## Mo2ZrSi2 [I4/mmm]
SevenNet-l3i5 (machine-learned potential) results
E_f: -0.6 eV per atom

## CuZn5Te6 [P3m1]
GGA-PBE results
E_f: -0.4 eV per atom

## GeO8Si3 [Immm, #71]
GGA-PBE results
remark: doubtful: it includes the strain energy of another functional's geometry
E_f: -2.3 eV per atom

## InGaSe2 [R3m]
GGA-PBE results
remark: doubtful: it includes the strain energy of another functional's geometry
E_f: -0.5 eV per atom

## Hf2O6Th [C2/m, #12]
GGA-PBEsol results
remark: doubtful: two programs disagree under PBEsol
E_f: -3.6 eV per atom

## titanium digermanide [P6/mmm, #191]
PET-OMat-S (machine-learned potential) results
E_f: -0.1 eV per atom

## Pb4SSe3 [Pmm2, #25], started as Pmm2
r²SCAN+rVV10 results
E_f: -0.7 eV per atom

## Cu2Mg [Fd-3m, #227]
GGA-PBEsol results
E_f: -0.1 eV per atom
experimental value: formation enthalpy -35 kJ/mol, or -0.121 eV/atom (C15)